Computed values

Compound; Space group; System; Theory; Remark; Result
TiMo3Se3Te5; P3m1, #156; -1.5% biaxial strain in the (0001) plane; rev-vdW-DF2; -; strain perpendicular to the (0001) plane 0.936 %
Ba3Hg3As2P; P-6, #174; -; PBE; -; D(E) averaged from about 0.2 eV below to about 0.2 eV above EF 0.417 states/eV per atom
CaH2GeO4; I-42d; at 9 GPa; LDA; -; volume 9 Å³ per atom
W2Mo2S3Se5; Pm, #6; +1.2% biaxial strain in the (001) plane; HSE06@PBE; -; calculated smallest valence-to-conduction band gap at the same k-point 1.644 eV
Cu2ScAlO4; C2/m, #12; -; r2SCAN; -; calculated smallest valence-to-conduction band gap at the same k-point 2.405 eV
Pb2AlTaO6; Fm-3m; -; AM05; -; formation enthalpy -2.2 eV atom⁻¹
SnSi3; P-4m2; +2.25% uniaxial strain along [110]; r2SCAN; -; "ΔE vs. the undeformed cell 3.787 meV atom⁻¹; uniaxial stress (tension positive) 2.337 GPa"
Mn2CoNiSb2; R3m, #160; +1.6% biaxial strain in the (11-20) plane; PBE; -; "cell parameter a 4.171 Å; lattice parameter c 20.68 Å; ρ 7.646 g/cm³; avg. NN distance rNN 2.533 Å; minimum first-shell coordination distance d_min of Ni 2.541 Å; longest Ni–neighbour distance in the first coordination sphere 2.606 Å"
Ga2PAs; Cm, #8; +4.5% biaxial strain in the (001) plane; GFN1-xTB (tight binding); -; volume 24 Å³ per atom
LaIn2N3; P-3m1, #164; -; PET-OMAD-S (machine-learned potential); -; wavenumber of the lowest-lying optical phonon at the Brillouin zone centre (negative if imaginary) 61.58 cm⁻¹
CuIn2Al3O8; Cm, #8; +1.6% biaxial strain in the (001) plane; PBE; -; "cell parameter a 17.37 Å; b-axis length 3.321 Å; lattice parameter c 5.652 Å; ρ 5.142 g/cm³; avg. NN distance rNN 1.913 Å; minimum first-shell coordination distance d_min of Al 1.798 Å"
Co2Cu; I4/mmm, #139; -; PBE; -; "unscreened plasma frequency along c 5.904 eV; ⟨ρλ⟩ (orientational average) 6.043 10⁻¹⁶ Ω m²; ab-plane ρ × λ 5.309 10⁻¹⁶ Ω m²; ρλ along the c-axis 8.351 10⁻¹⁶ Ω m²"
Ba2VSbO6; P4/mmm, #123; -; PBE; -; "D(E) averaged from about 0.2 eV below to about 0.2 eV above EF 0.270 states/eV per atom; spin polarization near EF 80.08 %; largest atomic spin magnetic moment 1.253 Bohr magnetons"
Al2TaNbO8; Pnc2, #30; +1.5% biaxial strain in the (100) plane, other dimensions held; MACE-MPA-0 (machine-learned potential); -; "ΔE vs. the undeformed cell 6.951 meV atom⁻¹; avg. in-plane stress (+ = tension) 6.920 GPa"
Mo6CoCu; Pm-3, #200; -; EAM (force field); without LO-TO splitting; maximum zone-center phonon frequency (no LO-TO splitting) 353 cm⁻¹
Pd5B; I4/mmm, #139; +2.4% uniaxial strain along [110], other dimensions held; PET-OMAD-S (machine-learned potential); -; "ΔE vs. the undeformed cell 6.782 meV atom⁻¹; uniaxial stress (tension positive) 6.443 GPa"
GaAlPBi; Pmm2; -; r2SCAN+rVV10; -; volume 25 Å³ per atom
MnCu2S3O9; P-1, #2; -; PBE+U; -; largest atomic spin magnetic moment 4.600 Bohr magnetons
RuCu2Al6; I4/mmm, #139; -; rev-vdW-DF2; -; D(E) averaged from about 0.2 eV below to about 0.2 eV above EF 0.427 states/eV per atom
SnSiO4; C2; +1% uniaxial strain along [001]; PBE; -; effective mass of electrons 0.66 m0
ZrTi3O8; P2/m, #10; +3% biaxial strain in the (100) plane, other dimensions held; rigid-ion Morse (force field); -; "ΔE vs. the undeformed cell 31.36 meV atom⁻¹; avg. in-plane stress (+ = tension) 14.14 GPa"
TaNbMo2S8; Imm2, #44; -1% biaxial strain in the (010) plane; GFN1-xTB (tight binding); -; "D(E) averaged from about 0.4 eV below to about 0.4 eV above EF 0.413 states/eV per atom; ΔE vs. the undeformed cell 1.918 meV atom⁻¹; avg. in-plane stress (+ = tension) -1.886 GPa"
CaMgCuS3; P-6, #174; +3% uniaxial strain along [0001]; PBE; -; "D(E) averaged from about 0.2 eV below to about 0.2 eV above EF 0.473 states/eV per atom; ΔE vs. the undeformed cell 6.661 meV atom⁻¹; uniaxial stress (tension positive) 3.508 GPa"
1T-titanium diselenide; -; -1% biaxial strain in the (0001) plane; vdW-DF-cx; without LO-TO splitting; maximum zone-center phonon frequency (no LO-TO splitting) 304 cm⁻¹